Relaxed structures from a DFT study of interstitial V at the perfect 60° dislocation in Si (Fd-3m)

They can include metastable forms and reference structures, such as a clean host or a free molecule. Learned potentials proposed many of the starting structures, and made any amorphous part.

The defect in the dipole's cell (Si576V, charge +1, net moment 4 μB), relaxed in r2SCAN:
577
Lattice="18.2425 -18.9558 -1.0481 21.6862 18.9558 0.6063 0 0 15.3992" pbc="T T T"
Si 23.795 -0.386 -0.193
Si 25.933 0.453 -0.197
Si 17.622 -2.76 -0.066
Si 19.822 -16.201 0.008
Si 22.107 -15.402 0.021
Si 20.046 -6.724 0.049
Si 22.257 -5.927 0.045
Si 15.474 -3.599 0.006
Si 22.093 -3.563 -0.043
Si 24.29 -2.72 -0.037
Si 15.483 -15.432 0.065
Si 15.636 -13.081 0.134
Si 22.273 -13.034 0.07
Si 17.842 -12.251 0.087
Si 24.547 -12.272 0.111
Si 17.889 -9.892 0.105
Si 24.594 -9.877 0.106
Si 20.1 -9.087 0.08
Si 13.498 -6.835 0.144
Si 26.844 -6.651 0.115
Si 15.64 -5.952 0.086
Si 29.168 -3.334 0.058
Si 11.298 -3.18 0.142
Si 13.539 -9.153 0.174
Si 26.851 -9.079 0.166
Si 29.106 -5.783 0.181
Si 11.339 -9.883 0.342
Si 31.582 -2.633 0.345
Si 10.89 -0.932 0.33
Si 32.237 -0.318 0.445
Si 9.128 -6.143 0.481
Si 38.797 -0.425 0.511
Si 34.512 0.4 0.515
Si 6.913 -6.783 0.604
Si 9.143 -3.857 0.587
Si 34.95 2.735 0.728
Si 4.992 -2.746 0.755
Si 30.793 3.837 0.896
Si 33.023 6.766 0.879
Si 5.435 -0.411 0.968
Si 7.709 0.309 1.038
Si 1.147 0.412 0.972
Si 30.807 6.125 1.001
Si 8.399 2.619 1.133
Si 28.597 9.867 1.141
Si 29.052 0.905 1.168
Si 28.637 3.155 1.34
Si 10.839 3.288 1.341
Si 10.84 5.742 1.295
Si 26.437 6.82 1.337
Si 13.089 9.058 1.314
Si 26.398 9.138 1.308
Si 24.304 13.068 1.349
Si 17.673 5.913 1.431
Si 24.292 5.947 1.394
Si 13.093 6.632 1.359
Si 19.884 6.713 1.429
Si 19.836 9.075 1.4
Si 15.345 9.859 1.374
Si 22.047 9.879 1.376
Si 22.098 12.238 1.395
Si 15.395 12.254 1.371
Si 17.668 13.019 1.412
Si 24.46 15.419 1.418
Si 15.617 2.725 1.493
Si 22.288 2.773 1.529
Si 17.823 3.549 1.512
Si 24.444 3.594 1.464
Si 17.836 15.387 1.462
Si 20.121 16.188 1.475
Si 13.97 -0.459 1.673
Si 20.511 -0.406 1.717
Si 27.17 -0.293 1.733
Si 16.107 0.388 1.66
Si 22.671 0.438 1.704
Si 18.758 -15.399 1.945
Si 18.747 -3.57 1.878
Si 25.532 -3.511 1.89
Si 14.374 -2.808 1.925
Si 20.927 -2.751 1.853
Si 27.849 -2.649 1.863
Si 16.521 -16.237 1.969
Si 18.929 -13.038 2.001
Si 21.168 -12.238 1.996
Si 21.219 -9.87 2.005
Si 16.795 -9.099 2.036
Si 23.459 -9.083 2.021
Si 16.736 -6.746 2.011
Si 23.42 -6.702 1.98
Si 18.92 -5.93 1.965
Si 25.66 -5.892 2.022
Si 12.362 -3.909 2.046
Si 14.575 -12.263 2.067
Si 14.61 -9.926 2.095
Si 27.976 -9.924 2.109
Si 30.238 -6.624 2.14
Si 12.435 -6.191 2.122
Si 32.526 -5.885 2.246
Si 10.236 -9.164 2.305
Si 32.649 -3.5 2.29
Si 34.996 -2.762 2.349
Si 31.177 0.706 2.274
Si 10.229 -6.864 2.366
Si 35.506 -0.431 2.436
Si 8.125 -2.952 2.547
Si 37.774 0.381 2.455
Si 5.865 -5.963 2.552
Si 5.939 -3.637 2.648
Si 33.956 3.613 2.671
Si 10.844 -0.9 2.775
Si 31.751 2.935 2.763
Si 34.055 5.943 2.775
Si 2.19 -0.398 2.898
Si 4.478 0.405 2.936
Si 8.567 -0.67 2.958
Si 4.952 2.742 2.994
Si 29.716 6.827 2.976
Si 29.697 9.131 3.037
Si 7.298 3.464 3.059
Si 7.419 5.856 3.092
Si 27.549 6.05 3.243
Si 9.708 6.596 3.196
Si 11.965 9.897 3.222
Si 25.309 9.936 3.227
Si 12.146 2.623 3.321
Si 14.285 5.875 3.305
Si 16.518 6.691 3.344
Si 23.186 6.731 3.319
Si 16.483 9.07 3.308
Si 23.136 9.086 3.295
Si 18.721 9.86 3.325
Si 18.776 12.227 3.334
Si 25.345 12.262 3.259
Si 21.016 13.029 3.33
Si 25.552 2.834 3.412
Si 14.392 3.493 3.383
Si 21.162 3.568 3.444
Si 27.655 3.723 3.373
Si 21.001 5.924 3.362
Si 21.193 15.389 3.388
Si 23.436 16.22 3.371
Si 12.686 0.305 3.502
Si 18.983 2.753 3.459
Si 17.211 -0.423 3.628
Si 19.37 0.406 3.62
Si 23.855 -0.345 3.652
Si 26.042 0.52 3.688
Si 22.063 -3.572 3.811
Si 17.629 -2.765 3.793
Si 24.246 -2.706 3.802
Si 19.822 -16.197 3.859
Si 15.467 -15.431 3.901
Si 22.104 -15.395 3.871
Si 22.271 -13.029 3.919
Si 17.841 -12.252 3.935
Si 20.101 -9.087 3.929
Si 20.047 -6.722 3.896
Si 15.639 -5.958 3.941
Si 22.267 -5.935 3.897
Si 15.484 -3.603 3.851
Si 11.221 -3 3.856
V 26.664 -2.02 3.864
Si 15.63 -13.077 3.972
Si 24.545 -12.268 3.958
Si 17.888 -9.891 3.954
Si 24.593 -9.875 3.956
Si 26.85 -9.083 4.014
Si 13.511 -6.874 4.049
Si 26.847 -6.658 3.967
Si 29.094 -5.776 4.04
Si 29.103 -3.338 3.989
Si 13.543 -9.185 4.053
Si 11.336 -9.906 4.197
Si 31.518 -2.638 4.198
Si 32.071 -0.305 4.211
Si 9.137 -6.097 4.319
Si 34.413 0.41 4.326
Si 6.923 -6.756 4.445
Si 9.136 -3.799 4.411
Si 38.808 -0.431 4.366
Si 5.016 -2.748 4.621
Si 34.925 2.735 4.562
Si 33.014 6.741 4.737
Si 1.135 0.418 4.817
Si 30.801 3.781 4.772
Si 5.535 -0.423 4.858
Si 30.799 6.082 4.864
Si 7.879 0.288 4.975
Si 8.431 2.625 4.993
Si 28.6 9.891 4.984
Si 10.847 5.746 5.15
Si 26.425 6.858 5.133
Si 26.394 9.169 5.128
Si 10.854 3.296 5.199
Si 24.295 5.948 5.238
Si 13.097 6.633 5.21
Si 13.092 9.057 5.166
Si 15.347 9.857 5.225
Si 22.048 9.879 5.227
Si 15.399 12.248 5.225
Si 22.099 12.239 5.247
Si 24.309 13.064 5.21
Si 15.606 2.725 5.341
Si 28.716 2.978 5.331
Si 24.438 3.591 5.338
Si 17.67 5.91 5.284
Si 19.882 6.71 5.284
Si 19.836 9.074 5.252
Si 17.671 13.014 5.263
Si 17.843 15.379 5.313
Si 24.474 15.418 5.281
Si 20.123 16.184 5.323
Si 22.287 2.768 5.383
Si 17.82 3.543 5.365
Si 13.838 -0.504 5.497
Si 16.003 0.377 5.497
Si 20.531 -0.408 5.556
Si 22.686 0.428 5.553
Si 18.753 -3.573 5.731
Si 20.933 -2.752 5.727
Si 27.237 -0.28 5.735
Si 16.507 -16.232 5.812
Si 18.75 -15.402 5.794
Si 21.166 -12.24 5.847
Si 23.422 -6.704 5.839
Si 18.929 -5.931 5.818
Si 12.29 -3.74 5.809
Si 25.552 -3.523 5.818
Si 14.376 -2.811 5.763
Si 18.925 -13.041 5.852
Si 14.594 -12.276 5.923
Si 21.218 -9.871 5.856
Si 16.801 -9.096 5.887
Si 23.459 -9.086 5.873
Si 16.745 -6.742 5.862
Si 12.387 -6.065 5.938
Si 25.666 -5.902 5.872
Si 14.629 -9.95 5.955
Si 27.977 -9.92 5.961
Si 30.24 -6.624 5.988
Si 27.837 -2.662 5.967
Si 10.24 -9.145 6.145
Si 32.526 -5.875 6.09
Si 32.655 -3.486 6.124
Si 10.221 -6.843 6.205
Si 34.998 -2.756 6.19
Si 35.467 -0.419 6.249
Si 31.39 0.653 6.229
Si 37.755 0.385 6.286
Si 5.883 -5.958 6.407
Si 8.186 -2.951 6.42
Si 29.115 0.882 6.417
Si 5.983 -3.628 6.512
Si 34.002 3.624 6.535
Si 31.815 2.939 6.638
Si 34.073 5.95 6.631
Si 2.17 -0.394 6.728
Si 4.439 0.417 6.746
Si 4.951 2.748 6.835
Si 29.708 6.849 6.816
Si 8.768 -0.727 6.915
Si 7.298 3.479 6.9
Si 7.418 5.865 6.938
Si 29.701 9.15 6.877
Si 9.707 6.603 7.045
Si 27.573 3.893 7.138
Si 27.503 6.176 7.059
Si 23.142 9.086 7.144
Si 11.967 9.899 7.072
Si 25.327 9.911 7.086
Si 25.363 12.248 7.115
Si 12.148 2.592 7.18
Si 14.388 3.483 7.237
Si 14.281 5.868 7.158
Si 21.011 5.921 7.213
Si 16.514 6.686 7.195
Si 23.196 6.733 7.17
Si 16.481 9.065 7.159
Si 18.718 9.857 7.176
Si 18.773 12.224 7.186
Si 21.012 13.026 7.18
Si 21.186 15.386 7.238
Si 23.421 16.224 7.214
Si 18.989 2.75 7.31
Si 25.554 2.81 7.265
Si 21.171 3.563 7.302
Si 17.211 -0.419 7.445
Si 12.748 0.278 7.425
Si 23.803 -0.391 7.512
Si 19.385 0.403 7.455
Si 25.934 0.464 7.539
Si 17.623 -2.76 7.638
Si 19.822 -16.201 7.708
Si 22.107 -15.402 7.721
Si 20.048 -6.723 7.749
Si 22.26 -5.925 7.748
Si 15.474 -3.599 7.705
Si 22.101 -3.561 7.664
Si 24.304 -2.723 7.679
Si 15.484 -15.431 7.766
Si 15.636 -13.081 7.834
Si 22.273 -13.034 7.77
Si 24.547 -12.272 7.811
Si 17.842 -12.25 7.787
Si 17.889 -9.891 7.805
Si 24.595 -9.877 7.809
Si 20.101 -9.086 7.78
Si 13.499 -6.834 7.844
Si 26.848 -6.654 7.826
Si 15.64 -5.951 7.786
Si 11.298 -3.18 7.841
Si 13.54 -9.151 7.873
Si 26.852 -9.08 7.868
Si 29.106 -5.778 7.891
Si 29.158 -3.324 7.895
Si 11.341 -9.88 8.041
Si 10.89 -0.932 8.03
Si 31.58 -2.633 8.06
Si 9.128 -6.142 8.181
Si 38.797 -0.425 8.211
Si 32.241 -0.319 8.154
Si 34.515 0.4 8.218
Si 6.913 -6.783 8.303
Si 9.143 -3.857 8.286
Si 34.95 2.735 8.429
Si 4.992 -2.747 8.454
Si 30.794 3.844 8.598
Si 33.025 6.77 8.579
Si 5.435 -0.411 8.667
Si 7.709 0.309 8.737
Si 1.147 0.412 8.672
Si 30.81 6.13 8.701
Si 8.398 2.619 8.832
Si 28.597 9.867 8.84
Si 29.045 0.92 8.857
Si 28.639 3.168 9.043
Si 10.839 3.288 9.04
Si 10.84 5.742 8.995
Si 26.438 6.818 9.037
Si 13.09 9.055 9.015
Si 26.398 9.137 9.007
Si 24.304 13.068 9.048
Si 17.674 5.913 9.131
Si 24.293 5.945 9.097
Si 13.093 6.631 9.059
Si 19.884 6.713 9.13
Si 19.837 9.075 9.1
Si 15.345 9.859 9.074
Si 22.048 9.878 9.075
Si 22.098 12.237 9.094
Si 15.397 12.253 9.072
Si 17.669 13.02 9.112
Si 24.46 15.419 9.116
Si 15.617 2.725 9.193
Si 22.303 2.754 9.24
Si 17.824 3.548 9.213
Si 24.451 3.594 9.182
Si 17.839 15.387 9.163
Si 20.123 16.188 9.174
Si 13.97 -0.459 9.373
Si 20.53 -0.412 9.425
Si 16.107 0.388 9.361
Si 22.703 0.412 9.433
Si 27.183 -0.286 9.464
Si 18.758 -15.399 9.645
Si 18.753 -3.569 9.578
Si 25.543 -3.496 9.633
Si 14.374 -2.808 9.625
Si 20.935 -2.758 9.567
Si 16.522 -16.237 9.669
Si 18.928 -13.039 9.701
Si 21.167 -12.238 9.696
Si 21.219 -9.871 9.705
Si 16.795 -9.099 9.736
Si 23.457 -9.082 9.722
Si 16.737 -6.745 9.711
Si 23.419 -6.701 9.684
Si 18.921 -5.929 9.666
Si 25.653 -5.882 9.719
Si 12.363 -3.909 9.745
Si 27.783 -2.602 9.702
Si 14.576 -12.262 9.767
Si 14.611 -9.926 9.795
Si 27.976 -9.924 9.812
Si 30.239 -6.629 9.843
Si 12.435 -6.191 9.822
Si 32.527 -5.885 9.946
Si 10.237 -9.163 10.005
Si 32.66 -3.5 9.994
Si 31.17 0.713 9.97
Si 10.23 -6.863 10.066
Si 35.002 -2.762 10.051
Si 35.506 -0.43 10.14
Si 8.125 -2.952 10.246
Si 37.775 0.381 10.156
Si 5.866 -5.963 10.251
Si 5.938 -3.637 10.348
Si 33.956 3.615 10.371
Si 10.843 -0.9 10.474
Si 31.751 2.938 10.464
Si 34.055 5.945 10.475
Si 2.191 -0.398 10.597
Si 4.479 0.405 10.636
Si 8.566 -0.67 10.658
Si 4.952 2.742 10.694
Si 29.716 6.829 10.676
Si 29.698 9.132 10.736
Si 7.298 3.464 10.759
Si 7.419 5.855 10.793
Si 27.55 6.051 10.944
Si 9.708 6.596 10.897
Si 11.965 9.894 10.922
Si 25.309 9.936 10.926
Si 12.145 2.623 11.021
Si 14.285 5.874 11.004
Si 16.518 6.691 11.043
Si 23.186 6.734 11.019
Si 16.484 9.07 11.007
Si 23.136 9.087 10.994
Si 18.721 9.861 11.024
Si 18.777 12.228 11.034
Si 25.346 12.262 10.959
Si 21.017 13.029 11.029
Si 25.555 2.803 11.119
Si 14.391 3.492 11.082
Si 21.167 3.564 11.143
Si 27.643 3.726 11.075
Si 21.003 5.922 11.06
Si 21.195 15.389 11.087
Si 23.437 16.22 11.07
Si 12.685 0.304 11.201
Si 18.986 2.75 11.159
Si 17.214 -0.424 11.327
Si 19.375 0.403 11.319
Si 23.922 -0.387 11.376
Si 26.088 0.494 11.391
Si 15.485 -3.603 11.55
Si 22.106 -3.555 11.51
Si 17.63 -2.767 11.492
Si 24.32 -2.735 11.528
Si 19.822 -16.197 11.559
Si 15.467 -15.431 11.601
Si 22.104 -15.395 11.57
Si 22.271 -13.029 11.619
Si 17.84 -12.252 11.635
Si 20.1 -9.086 11.628
Si 20.048 -6.721 11.595
Si 15.64 -5.958 11.64
Si 22.261 -5.922 11.594
Si 11.221 -2.999 11.555
Si 15.63 -13.077 11.672
Si 24.544 -12.267 11.657
Si 17.888 -9.892 11.653
Si 24.592 -9.875 11.655
Si 26.848 -9.076 11.714
Si 13.512 -6.874 11.748
Si 26.839 -6.649 11.667
Si 29.091 -5.766 11.73
Si 29.088 -3.315 11.673
Si 13.543 -9.184 11.753
Si 11.337 -9.906 11.897
Si 31.513 -2.638 11.889
Si 32.061 -0.302 11.91
Si 9.137 -6.097 12.019
Si 34.406 0.411 12.026
Si 6.923 -6.756 12.145
Si 9.136 -3.799 12.111
Si 38.81 -0.431 12.066
Si 5.016 -2.748 12.321
Si 34.924 2.735 12.261
Si 33.014 6.742 12.437
Si 1.137 0.418 12.517
Si 30.799 3.783 12.473
Si 5.536 -0.423 12.558
Si 30.8 6.083 12.563
Si 7.879 0.288 12.675
Si 8.431 2.625 12.693
Si 28.6 9.891 12.684
Si 10.847 5.746 12.849
Si 26.424 6.859 12.833
Si 26.395 9.17 12.828
Si 10.854 3.296 12.899
Si 24.294 5.95 12.938
Si 13.097 6.631 12.91
Si 13.093 9.055 12.865
Si 19.836 9.076 12.95
Si 15.347 9.856 12.925
Si 22.048 9.88 12.927
Si 15.4 12.247 12.923
Si 22.1 12.24 12.947
Si 24.31 13.064 12.909
Si 15.605 2.725 13.04
Si 28.714 2.982 13.029
Si 24.44 3.596 13.027
Si 17.67 5.91 12.982
Si 19.881 6.712 12.98
Si 17.672 13.014 12.962
Si 17.848 15.378 13.012
Si 24.475 15.418 12.981
Si 20.127 16.184 13.023
Si 22.293 2.762 13.079
Si 17.819 3.543 13.061
Si 13.836 -0.504 13.195
Si 16.001 0.377 13.193
Si 22.7 0.419 13.235
Si 20.541 -0.412 13.252
Si 18.755 -3.573 13.429
Si 20.935 -2.758 13.41
Si 27.241 -0.316 13.388
Si 16.507 -16.233 13.511
Si 18.75 -15.402 13.493
Si 21.164 -12.242 13.547
Si 23.414 -6.707 13.533
Si 18.928 -5.931 13.516
Si 12.29 -3.74 13.509
Si 25.536 -3.508 13.489
Si 14.376 -2.812 13.462
Si 27.783 -2.636 13.539
Si 18.924 -13.042 13.551
Si 14.593 -12.277 13.622
Si 21.215 -9.873 13.555
Si 16.8 -9.097 13.586
Si 23.454 -9.087 13.571
Si 16.745 -6.743 13.561
Si 12.387 -6.065 13.638
Si 25.648 -5.89 13.572
Si 14.628 -9.951 13.655
Si 27.976 -9.918 13.658
Si 30.239 -6.624 13.676
Si 10.24 -9.146 13.845
Si 32.526 -5.875 13.787
Si 32.659 -3.485 13.812
Si 10.221 -6.843 13.905
Si 35 -2.756 13.886
Si 35.466 -0.418 13.946
Si 31.367 0.654 13.926
Si 37.754 0.385 13.985
Si 5.883 -5.958 14.107
Si 8.186 -2.951 14.12
Si 29.087 0.882 14.116
Si 5.983 -3.628 14.212
Si 34 3.622 14.234
Si 31.813 2.936 14.335
Si 34.072 5.949 14.33
Si 2.171 -0.394 14.428
Si 4.439 0.417 14.446
Si 4.951 2.748 14.535
Si 29.707 6.848 14.515
Si 8.768 -0.727 14.615
Si 7.298 3.479 14.6
Si 7.418 5.866 14.637
Si 29.701 9.149 14.577
Si 9.707 6.603 14.744
Si 27.571 3.892 14.838
Si 27.502 6.175 14.76
Si 23.142 9.089 14.844
Si 11.966 9.899 14.767
Si 25.327 9.912 14.786
Si 25.363 12.249 14.815
Si 12.148 2.592 14.879
Si 14.388 3.483 14.936
Si 14.281 5.867 14.857
Si 21.008 5.926 14.908
Si 16.514 6.686 14.894
Si 23.195 6.736 14.866
Si 16.481 9.065 14.858
Si 18.718 9.857 14.875
Si 18.774 12.224 14.886
Si 21.012 13.026 14.88
Si 21.186 15.386 14.938
Si 23.422 16.224 14.914
Si 18.986 2.752 15.006
Si 25.553 2.805 14.951
Si 21.166 3.569 14.987
Si 17.208 -0.419 15.139
Si 12.749 0.278 15.124
Si 19.38 0.404 15.142
